Computed values

- TlIn3Te4 [I422]: r2SCAN meta-GGA density ρ 6.52 g/cm3, E_compound − E_competing phases 47 meV/atom, cohesive energy Ec 2.73 eV/atom